{"formula": "CaAl2Te4", "sg": "P4/nbm", "case": "(100) surface, 12.0 Å film", "xc": "r²SCAN", "calculated band gap [eV]": 2.07}
{"formula": "Sc2MoO6", "sg": "P42/mnm", "case": "(001) surface, 18.5 Å film", "xc": "WC", "remark": "doubtful: it includes the strain energy of another functional's geometry", "surface energy σ [J/m2]": 1.36}
{"formula": "Au3 In4 Sb2", "sg": "Immm, #71", "xc": "PET-OMat-S (machine-learned potential)", "remark": "without LO-TO splitting", "top zone-centre optical mode [cm^-1]": 121}
{"formula": "Sc4O", "sg": "Pm-3m", "case": "Hf substituting for Sc (12-fold site), 1 in 32", "xc": "r²SCAN", "a-axis lattice constant [Å]": 4.547, "mean dopant–neighbour distance over the 12 closest atoms [Å]": 3.170, "atomic volume change ΔΩ/Ω0 [%]": -0.290}
{"formula": "BeHgZn3Te5", "sg": "Imm2", "case": "(100) surface, 8.5 Å film", "xc": "HSE", "calculated direct band gap [eV]": 2.027}
{"formula": "Al6 Fe1", "sg": "Cmcm, #63", "case": "manganese incorporated on the iron sublattice, 1 in every 4 substituted", "xc": "HSE", "density of electronic states g(E) within roughly 0.4 eV on either side of the Fermi level [states/eV per atom]": 0.236}
{"formula": "Au1 Ca2 Sr1(110) surface", "sg": "P4mm, #99", "case": "t_film = 10.6 Å", "xc": "r²SCAN", "WF [eV]": 2.73}
{"formula": "Pt2CuZn", "sg": "I4/mmm", "xc": "GGA-PBEsol", "elastic modulus C13 [GPa]": 193.2, "elastic modulus C33 [GPa]": 228.6, "elastic modulus C44 [GPa]": 101.1, "isotropic Poisson ratio (VRH)": 0.355, "polycrystalline longitudinal sound velocity [km/s]": 4.389, "polycrystalline shear wave velocity [km/s]": 2.080}